## bare Ir(111), surface Ir atom (bonded to 9 Ir, and to I and Hf of the adsorbate; 0.1 Å above the adsorbate-free surface's top heavy atom; one of 3 alike) beside intact adsorbed HfI4, coverage 0.98 per nm²
RPBE ΔSCF on r2SCAN+rVV10 geometries results
remark: its lab check passed, but had no case like this; partly dissociated, with a bond stretched by over 18%; at best metastable, as a reacted form is lower
E_B(Ir 4f7/2) (E_F = 0, calibrated to one experimental line): 60.42 eV
iridium 4f7/2 core-electron binding energy shift (ΔCEBE) from the same level in the substrate: -0.38 eV